{"formula": "a Ge dangling bond (backed by two Ge and one Si) with added Cl near the interface of SiO2 on relaxed Si0.25Ge0.75(001)", "case": "0.5 Å into the Si0.25Ge0.75 from interface 2", "xc": "DFT-HSE06", "remark": "one site in one model; the site was built around H, so may be tight; a lower structure may be missing; not checked against measurements", "binding energy with respect to atomic Cl (positive = exothermic binding), q = 0 → 0 [eV]": 3.27, "E_bind(Cl) (relative to the isolated atom, ε_F at the VBM of Si0.25Ge0.75, positive if exothermic) [eV]": 3.27, "binding energy with respect to free atomic chlorine for a mid-gap Fermi level in Si0.25Ge0.75 (positive means favourable) [eV]": 2.87, "binding energy with respect to free atomic chlorine for a Fermi level at the Si0.25Ge0.75 conduction-band edge (positive means favourable) [eV]": 2.45}
{"formula": "an O vacancy with added Cl near the interface of amorphous HfO2 on amorphous SiO2", "case": "1.2 Å into the amorphous HfO2 from interface 1", "xc": "DFT-r2SCAN", "remark": "one site in one model; includes a wider rearrangement of the stack; not checked against measurements", "binding energy with respect to atomic Cl (positive = exothermic binding), q = +1 → +1 [eV]": 5.05}
{"formula": "SiO2/Si0.75Ge0.25(001) strained to Si", "case": "Si dangling bond (backed by two Si and one Ge, a model of the Pb1 centre) with added Cl near the interface, distance from interface 1 into the Si0.75Ge0.25: 1.0 Å", "xc": "DFT-r2SCAN", "remark": "one site in one model; the site was built around H, so may be tight; a lower structure may be missing; its depth differs with its charge; not checked against measurements", "binding energy with respect to atomic Cl (positive = exothermic binding), q = 0 → 0 [eV]": 3.20, "E_bind(Cl) (relative to the isolated atom, ε_F at the VBM of Si0.75Ge0.25, positive if exothermic) [eV]": 3.20, "binding energy with respect to free atomic chlorine for a mid-gap Fermi level in Si0.75Ge0.25 (positive means favourable) [eV]": 3.20, "binding energy with respect to free atomic chlorine for a Fermi level at the Si0.75Ge0.25 conduction-band edge (positive means favourable) [eV]": 3.19}
{"formula": "near-interface Si dangling bond (back bonds to two Si, one O) with Cl added, HfO2/SiO2 on Si(001)", "case": "0.5 Å into the silicon from its lower (001) interface with SiO2 (interface 4)", "xc": "DFT-HSE06", "remark": "one site in one model; the site was built around H, so may be tight; a lower structure may be missing; not checked against measurements", "binding energy with respect to atomic Cl (positive = exothermic binding), q = 0 → 0 [eV]": 4.35, "dissociation energy to release a free Cl atom with the Fermi level at the VBM of Si (positive if bound) [eV]": 4.10, "energy required to remove Cl as a free atom with E_F at the center of the Si bandgap [eV]": 4.35, "energy gained on binding a free chlorine atom when the Fermi level lies at the conduction band minimum of silicon [eV]": 4.31}
{"formula": "a Se vacancy with added Cl near the interface of amorphous HfO2 on monolayer WSe2", "case": "1.6 Å into the monolayer WSe2 from interface 1", "xc": "HSE06+D3(BJ)", "remark": "one site in one model; its depth differs with its charge; not checked against measurements", "binding energy with respect to atomic Cl (positive = exothermic binding), q = -1 → -1 [eV]": 3.80, "binding energy with respect to atomic Cl (positive = exothermic binding), q = -2 → -2 [eV]": 4.25, "E_b relative to an isolated Cl atom (positive if bound), E_F at the conduction-band minimum of monolayer WSe2 [eV]": 4.25}